First-principles data

According to PBEsol, Lu3ScSe3O4 (space group Amm2) (on the lattice of Lu3ScS3O4) (remark: doubtful: the k-mesh, or the interpolation on it, may be too coarse) has a static dielectric constant κ of 34.2.
According to r2SCAN, Zn3Si (space group Pmmm) has a N(E) within ~0.2 eV of EF of 0.281 states/eV per atom, a ⟨vF⟩ of 13.46 10⁵ m/s, a direction-averaged Drude plasma frequency of 11.29 eV and a directionally averaged resistivity–mean free path product of 6.167 10⁻¹⁶ Ω m².
At the HSE06 level, Ca2RuNi2 (space group Immm) (remark: doubtful: it includes the strain energy of another functional's geometry) shows a formation energy per atom of 0.04 eV per atom.
At the LDA level, Ca2Mg3La (space group P4/mmm) shows a computed band gap of 0.00 eV.